Formula; Case; Method; Remark; Result
interstitial H near the interface of amorphous SiO2 on β-Ga2O3(-201); 0.1 Å into the β-Ga2O3 from interface 2, bonded to 1 O at charge +1, bonded to 1 Ga at charge -1; DFT-HSE06; "one site in one model; its depth differs with its charge; this method missed its lab check"; "transition level above valence band of β-Ga2O3 (+1/-1) 4.11 eV; transition level below conduction band of β-Ga2O3 (+1/-1) 0.08 eV; transition level above valence band of amorphous SiO2 (+1/-1) 4.47 eV; transition level below conduction band of amorphous SiO2 (+1/-1) 3.00 eV"
oxygen vacancy near the HfO₂/GaAs(110) interface; 3.2 Å into the amorphous HfO2 from interface 1, the upper (110) face of GaAs against HfO2, at a site bonded to 4 Hf, Fermi level at the VBM of GaAs, against O2 molecules; DFT-r2SCAN; "one site in one model; not checked against measurements"; "formation energy (charge +1) 6.31 eV; formation energy (charge 0) 6.57 eV"